Simulation summary

Compound  Symmetry  System  Theory  Remark  Result
RuS  -  V_Ru[0] defect in a sheet, 36-atom cell, Ru-rich growth conditions  vdW-DF3-opt2  doubtful: it includes the strain energy of another functional's geometry  defect formation energy 0.63 eV
LaScNiP2 (10-10)  P63mc  film thickness 6.9 Å  r2SCAN  -  density of states within about 0.2 eV of the Fermi level 0.547 states/eV per atom
La3CoAl3Si2 (10-10)  P-62m  film thickness 18.4 Å  r2SCAN  -  density of states within about 0.2 eV of the Fermi level 0.476 states/eV per atom
K2TeBr4I2  C2/m  neutral I vacancy, 36-atom cell  PBEsol+D3(BJ)  -  net spin moment of the cell 1 μB; largest spin moment on one atom 0.466 μB
Si3Ge2Sn  Cm  -  BLYP  doubtful: it includes the strain energy of another functional's geometry  energy of formation 0.12 eV/atom
PdNiGe (10-10)  P-62m  film thickness 16.1 Å  PBEsol  -  work function 4.72 eV
Fe7Rh  Im-3m  -  OFR2  -  density of states within about 0.4 eV of the Fermi level 0.859 states/eV per atom; spin polarisation near the Fermi level -8.22 %; largest spin moment on one atom 2.677 μB
AgBSe2  I-42d  -  PET-MAD-S 1.6+D3(BJ) (machine-learned potential)  -  lowest optical phonon at the zone centre (negative if imaginary) 23.56 cm⁻¹
Ti4NiCu  P4/mmm  Zn substituting for Ni, 1 in 4  r2SCAN+rVV10  -  substitution energy 0.50 eV
Mo2GaC  R3m  Mn_Mo defect (site 1 of 2), Mn doping level: 25%  PBEsol  -  density of states within about 0.4 eV of the Fermi level 0.517 states/eV per atom; spin polarisation near the Fermi level -11.81 %; net spin moment of the cell 1.78 μB; largest spin moment on one atom 1.668 μB
TiTaGe  P-62m  -  LDA  doubtful: it includes the strain energy of another functional's geometry  energy of formation -0.51 eV/atom
NaTcCl6  R-3m  -  LDA  -  density of states within about 0.4 eV of the Fermi level 0.990 states/eV per atom
La3CrAlS7  P63  Se substituting for S (site 1 of 3), 1 in 14  N12  doubtful: the moment doesn't fit the electron count, so bands are partly filled on this k-mesh  net spin moment of the cell 7.503 μB; largest spin moment on one atom 3.201 μB
HfZr4C2N3  I4mm  Ti_Zr defect (site 3 of 4), 1 in every 20 substituted  BEEF-vdW  doubtful: it includes the strain energy of another functional's geometry  substitution energy 0.33 eV
Mg2Rh5CoB2  P4/mbm  -  LDA  -  density of states within about 0.4 eV of the Fermi level 0.618 states/eV per atom; spin polarisation near the Fermi level -33.70 %; largest spin moment on one atom 1.910 μB
mullite-type Bi2Al4O9  -  -  r2SCAN  -  energy of formation -2.66 eV/atom